First-principles data

HSE06 gives interstitial Cl in amorphous InGaZnO4 (cooled at 270 K/ps) (remark: a learned potential made the glass; not checked against measurements; a lower hop is often missed; one hop doesn't show how mobile it is) a standard deviation over sites of the lowest single-hop barrier (charge -1, Cl moves to another place) of 0.51 eV. HSE06 (relaxed in HSE06) predicts that F on O's site in amorphous In-Zn oxide (In:Zn = 1:3) (remark: a learned potential made the glass; not checked against measurements; a lower hop is often missed; one hop doesn't show how mobile it is) has a standard deviation over sites of the lowest single-hop barrier (charge +1, F moves to another place) of 0.49 eV.